r2SCAN predicts that an O atom (bonded to 2 Ga and 1 Zn; 3.75 Å from the defect) at interstitial H (charge -1; as H on metal; nearest metals Zn at 1.6 Å, Zn at 1.8 Å, Ga at 2.8 Å, Zn at 2.9 Å and Zn at 2.9 Å) in a-GaZnO (Ga:Zn = 1:1) (remark: not checked against measurements; a learned potential made the glass; usually not the lowest form at this charge; without the cell's charged background, about 0.2 eV higher per unit of positive charge; with the core hole its sign may differ) has an O 1s binding energy shift in the initial-state approximation, relative to the O mean in the pristine film of -0.28 eV and a defect-induced initial-state shift in the O 1s binding energy of the same atom of -0.15 eV.